Computed values

- InGaZnO4 (amorphous, low density, 5.24 g/cm³), Ga atom (bonded to 4 O at 1.80 to 1.89 Å) (the higher in coupling of 2 such), no defects, quench #2: r²SCAN with semicore states (remark: such values missed their lab check; a learned potential made the glass) quadrupole coupling C_Q of ⁷¹Ga 30.6 MHz